First-principles data

[PET-OMat-S (machine-learned potential)] tetragonal ordered W0.75Mo0.25 (space group P4/mmm), point defect Mo_W^× (next to 4 Mo and 4 W), W-rich limit, 32-atom supercell: energy of formation = 0.03 eV
[TM] tetragonal TiV (001) surface (space group P4/nmm), 6.4-Å-thick slab (remark: doubtful: the cell isn't fully relaxed): E_surf = 1.75 J/m^2
[HSE06] tetragonal Cs2KMoBr4Cl2 (space group I4/mmm): maximum local spin moment = 2.549 μ_B
[MACE-MPA-0 (machine-learned potential)] monoclinic La4AlSbSe2 (space group P2/m): cell volume per atom = 31.3 Å3/atom
[r2SCAN] Hf2Zr4CN5 (space group Pmmm), neutral Zr vacancy (site 1 of 3), 48-atom cell, from the pure elements (remark: doubtful): energy of formation = 3.98 eV
[PBEsol] monoclinic Na2AlGaP2H2 (space group Cm): directional harmonic mean hole mass ⟨1/mh*⟩⁻¹ = 0.660 m_e, mixing enthalpy with respect to P63mc NaAlPH and P63mc NaGaPH = 1.733 meV per atom
[SevenNet-l3i5+D3(BJ) (machine-learned potential)] tetragonal ZnInAlTe4 (space group I-4), point defect Tl_In, substituted fraction x = 1/8: substitutional energy = 0.61 eV
[MACE-MPA-0 (machine-learned potential)] stannite-type CZTSe, point defect In_Cu, substituted fraction x = 1/10: substitutional energy = 0.08 eV